With DFT-r2SCAN, we obtain for an O atom (bonded to 1 In, 1 Ga and 2 Zn; 3.42 Å from the defect) at an O vacancy (charge +2; the missing O was bonded to 2 Ga and 1 Zn; nearest metals Ga at 1.8 Å, Zn at 2.0 Å, Ga at 2.1 Å, Ga at 3.3 Å and Ga at 3.7 Å) in InGaZnO$_4$ (amorphous, low density, 5.53 g/cm³) (remark: such values missed their lab check; a learned potential made the glass; the sign means little, as η is near 1) a ¹⁷O NMR quadrupolar coupling parameter C_Q of 2.70 MHz and a quadrupolar asymmetry parameter η$_Q$ of 0.97.